According to DFT (r2SCAN), Cd<sub>2</sub>Zn<sub>5</sub>Se<sub>7</sub> (R3m, rhombohedral) has a density ρ of 5.369 g cm⁻³, an average nearest-neighbour interatomic distance of 2.475 angstrom, a lattice parameter a of 4.088 angstrom, a lattice constant c of 70.81 angstrom and an average distance from the Se site to its 4 nearest neighbors of 2.515 angstrom.